DFT results

Ca2AlOsO6 (P21/c), (112) surface
functional: DFT (r2SCAN)
surface energy per unit area: 1.6 J m-2